First-principles data

compound, theory, remark, result
Ge₃₈Sb₂₃Se₃₉ glass (at.%), r²SCAN+rVV10, a learned potential made the glass; this method failed its lab check; its conductivities tend to be low, Allen-Feldman thermal conductivity at 600 K 0.179 W/(m K)
(ZnO)₀.₄₃₈(GeO₂)₀.₃₁₂(SiO₂)₀.₂₀₈(In₂O₃)₀.₀₄₂ glass, r²SCAN+rVV10, a learned potential made the glass; this method failed its lab check; its conductivities tend to be low, Allen-Feldman thermal conductivity at 100 K 0.400 W/(m K); Allen-Feldman thermal conductivity at 150 K 0.509 W/(m K); Allen-Feldman thermal conductivity at 200 K 0.577 W/(m K); Allen-Feldman thermal conductivity at 250 K 0.622 W/(m K); Allen-Feldman thermal conductivity at 400 K 0.695 W/(m K); Allen-Feldman thermal conductivity at 500 K 0.718 W/(m K)
O₆₂.₅Al₂₅Ti₁₂.₅ glass, r²SCAN+rVV10, a learned potential made the glass; this method failed its lab check; its conductivities tend to be low, Allen-Feldman thermal conductivity at 100 K 0.539 W/(m K); Allen-Feldman thermal conductivity at 150 K 0.847 W/(m K); Allen-Feldman thermal conductivity at 200 K 1.08 W/(m K); Allen-Feldman thermal conductivity at 250 K 1.26 W/(m K); Allen-Feldman thermal conductivity at 400 K 1.55 W/(m K); Allen-Feldman thermal conductivity at 500 K 1.65 W/(m K)
Ag₅Se₉₅ glass (at.%), r²SCAN+rVV10, a learned potential made the glass; this method failed its lab check; its conductivities tend to be low, Allen-Feldman thermal conductivity at 600 K 0.147 W/(m K)